Calculated properties

Task: estimate the transition-state theory on HSE06-D3(BJ)//r2SCAN+rVV10 result for the reaction MoCl5 → MoCl4* + Cl* (opening one of the surface's Si-N bonds) on a-Si$_{3}$N$_{4}$ with 4.3 F/nm² and 4.3 NH/nm² (in-plane cell area 1.16 nm², pressure of the gas 10 Pa) (remark: r2SCAN+rVV10 missed its lab check on sticking probabilities; its edge-sharing tetrahedra may be unusually reactive; one patch of a glass that a learned potential made; the slab has a lower form; with estimated vibrations).
Answer: log10 of the rate constant from the adsorbed state in s⁻¹ at 250 °C 8.9

Q: What does ωB97X-D3(BJ) give for gaseous FeBr⁺ (quintet, cation of: iron monobromide)?
A: The r(Fe-Br) is 2.186 Å.

Q: What does r2SCAN+rVV10 give for a surface O atom (bonded to H and Al, and to Si of the adsorbate; 0.1 Å below the adsorbate-free surface's top heavy atom) beside intact adsorbed SiCl2 on amorphous Al2O3 with 7.2 OH per nm² (coverage 0.90 per nm²) (remark: one small patch, and a learned potential made the glass; the surface is metastable, as it has a lower form; at best metastable, as a reacted form is lower; a bond of the surface opens)?
A: The O–H bond length is 0.97 Å, the O–Al bond length is 1.84 Å and the O–Si bond length to the adsorbate is 1.81 Å.

Q: What does transition-state theory on HSE06-D3(BJ)//r2SCAN+rVV10 give for the reaction Mo(MeCp)(CO)2(NO) → C8H6MoNO3* + H* (by C-H scission; Mo(MeCp)(CO)2(NO) = dicarbonyl(methylcyclopentadienyl)(nitrosyl)molybdenum) on Cu2O(100) with 5.6 bridging OH per nm² (a model of copper's native oxide) (1.43 nm² cell, gas at 10 Pa) (remark: r2SCAN+rVV10 missed its lab check on sticking probabilities; a by-product's leaving isn't counted; a lower path may exist; the product can fall back, so it assumes a further step that takes 1 s; with estimated vibrations)?
A: The lg(r$_{net}$ / s⁻¹) per site, competing pathways excluded, T = 150 °C is -13.0, the lg(r$_{net}$ / s⁻¹) per site, competing pathways excluded, T = 250 °C is -13.2, the lg(r$_{net}$ / s⁻¹) per site, competing pathways excluded, T = 350 °C is -13.5 and the lg(r$_{net}$ / s⁻¹) per site, competing pathways excluded, T = 450 °C is -13.7.